First-principles data

HSE06@PBE gives orthorhombic MgCd₂Te₃ (space group Imm2, orthorhombic) a calculated smallest direct gap of 2.015 eV.
DFT-PBE gives substitutional cadmium on the indium site (CdIn) in trigonal InGaAlP₃ (space group P3m1, trigonal) (sublattice concentration 1/4) a lattice constant a of 3.969 Å, a lattice constant c of 9.908 Å, a mean distance from the doped site to its 4 nearest neighbours of 2.532 Å and a change in volume per atom of -0.478 %.
GFN1-xTB (tight binding) gives monoclinic In₃AlGa₂P₃As₃ (space group Cm, monoclinic) a shear modulus (Hill average) of 24.84 GPa, a Young's modulus (Hill average) of 65.88 GPa, a highest zone-centre vibration of the computed cell of 378.9 cm⁻¹ and an energy of mixing from InAlPAs and InGaPAs in the R3m structure of -14.80 meV/atom.
DFT-PBE predicts that the (100) surface of HfZrO4 (space group Pmmn) (5.4 Å film) has an electron affinity of 2.2 eV.
DFT-PBEsol gives chalcopyrite MgSiP₂ (110) (8.1-Å-thick slab) an electron affinity of 4.3 eV.
MACE-MPA-0 (machine-learned potential) gives orthorhombic HfZrTiGeO₈ (space group P222, orthorhombic) (remark: doubtful: the cell and its end members may not have kept one structure) an energy of mixing from HfZrTi2O8 and HfZrGe2O8 in the P422 structure of -3.850 meV/atom.
vdW-DF-C09 gives neutral tellurium on the selenium site (TeSe) in monoclinic Ge₄SSeTe₂ (space group Pm, monoclinic) (-1.5% biaxial epitaxial strain on (010) (ordered-phase indexing), 32-atom simulation cell, elemental phases as reference) (remark: doubtful: it includes the strain energy of another functional's geometry) a formation energy of 0.6 eV.
r2SCAN+rVV10 gives a sheet of Mo2Te3S (space group Cm) (1 layer) (remark: doubtful) an electron affinity of 3.7 eV.
HSE06@PBE predicts that orthorhombic Ga₂Al₃P₂As₃ (100) (space group Imm2, orthorhombic) (4.0-Å-thick slab) has an electron affinity of 3.5 eV.
DFT-PBEsol predicts that alpha-NiS (112̄0) (5.1-Å-thick slab) has a density of states within about 0.4 eV of the Fermi level of 0.772 states/eV per atom.
DFT-PBE gives Ag2In3 (space group P-3m1) a density of states within about 0.2 eV of the Fermi level of 0.407 states/eV per atom.
r2SCAN+D3(BJ) gives a neutral As vacancy (next to 1 Al and 3 Ga) in Ga2AlAs3 (space group Cm) (30-atom cell, from the pure elements) (remark: doubtful: it includes the strain energy of another functional's geometry) a formation energy of 4.3 eV.
DFT-PBE predicts that a (110)-oriented slab of NbC (~13 Å thick, outermost Nb replaced by W) has a work function of 4.7 eV.
DFT-PBEsol gives a sheet of CoCrS2Br2 a density of states within about 0.4 eV of the Fermi level of 0.301 states/eV per atom, a spin polarisation near the Fermi level of 12.89 % and a largest spin moment on one atom of 2.508 μB.
DFT (LDA) gives monoclinic Mo₉B₅P (space group C2/m, monoclinic) (dopants far apart) a density of states within about 0.4 eV of the Fermi level of 0.601 states/eV per atom.
As measured, SiO2 (quartz, P3121) has a mean surface energy of 0.78 J/m² (powder). MACE-MPA-0 (machine-learned potential) predicts that the (0001) surface of quartz (SiO₂) (space group P3₁21, trigonal) (10.9-Å-thick slab) has a surface energy of 2.2 J/m².
PET-OMAD-S (machine-learned potential) predicts that a free-standing 2D crystal of Si₂GeP₃ has a formation energy of -0.1 eV per atom.
DFT (LDA) predicts that orthorhombic GaAl₄As₅ (space group Imm2, orthorhombic) has a calculated band gap of 1.3 eV.
RPBE predicts that a neutral Si-on-Au antisite in SrAuSi3 (space group I4mm) (25-atom cell, from the pure elements) (remark: doubtful: it includes the strain energy of another functional's geometry) has a formation energy of 1.2 eV.
DFT-PBEsol predicts that monoclinic In₈AlGaAs₁₀ (space group Pm, monoclinic) has a density of 5.389 g/cm³, a mean distance to the nearest neighbour of 2.581 Å, a lattice constant a of 7.340 Å, a lattice constant b of 4.267 Å, a lattice constant c of 17.53 Å and a β of the conventional cell of 97.86 °.
HSE06@PBE predicts that a sheet of CdI2-type GeI2 (space group P-3m1) (3 layers) has an electron affinity of 3.4 eV.
optB88-vdW gives monoclinic CdSnO₃ (100) (space group C2/m, monoclinic) (11.6-Å-thick slab) an ionization potential of 7.0 eV.
r2SCAN+rVV10 predicts that a (101̄1)-oriented slab of Ni₃S₂ (~12 Å thick, outermost Ni replaced by Al) has a density of states within about 0.2 eV of the Fermi level of 0.510 states/eV per atom.
PBE0@PBE gives orthorhombic InGa₂As₃ (space group Imm2, orthorhombic) a calculated smallest direct gap of 1.595 eV.